Computed values

trigonal Cd3Mg3S2Se4 (space group P3m1) was studied in DFT-PBEsol, where its electron effective mass m* equals 0.15 m_0.
Within TPSS, rhombohedral KGeP (space group R3m) is found to have an electron effective mass m* of 0.31 m_0.
PbMg2Se2Te (space group Immm) was studied in GLLB-SC, where its electron effective mass m* equals 0.36 m_0.
Within DFT-PBEsol, tetragonal CaPb4S5 (space group I4/m) is found to have an electron effective mass m* of 0.25 m_0.
tetragonal RhSi4O10 (space group P4/ncc) was studied in BEEF-vdW (remark: doubtful), where its electron effective mass m* equals 4.07 m_0.
Within HSE06+D3, monoclinic C4Cl6 (space group C2/m) (at p = 1.5 GPa) (remark: doubtful: two programs disagree under rVV10) is found to have an electron effective mass m* of 1.26 m_0.
Sn4GeTe5 (space group I4) (+3% biaxial strain in the (001) plane) was studied in DFT-PBEsol, where its electron effective mass m* equals 0.13 m_0.
orthorhombic NaHCl2 (space group Pnnm) (+3% [010] uniaxial strain) was studied in DFT (LDA), where its electron effective mass m* equals 0.41 m_0.
triclinic C6H5BrN2 (space group P-1) (at p = 2 GPa) was studied in r2SCAN+D4 (remark: doubtful), where its electron effective mass m* equals 2.08 m_0.
Within BEEF-vdW, monoclinic KSnH (space group P21/m) is found to have an electron effective mass m* of 0.12 m_0.
orthorhombic SnO (space group Cmce) (at p = 6 GPa) was studied in HSE06+D3, where its electron effective mass m* equals 0.24 m_0.
Within MVS, KAg3HfTe4 (space group P-43m) is found to have an electron effective mass m* of 0.90 m_0.